DFT results

crystal; case; method; remark; energy to remove a neutral SiH3 fragment to infinity without any relaxation [eV]
Si(111), with one H on each top Si atom, then modified (added H: 6.9 per nm²); recoil ejection of SiH3 from the surface, 1.15 nm² cell, 0 K, initial velocity along the outward normal given to the whole SiH3 unit, which is anchored by 1 Si-Si bond and whose Si sits 0.68 Å below the top atom; RPBE on r2SCAN geometries; the same calculation in r2SCAN missed its lab check on differences between elements' cohesive energies; 2.52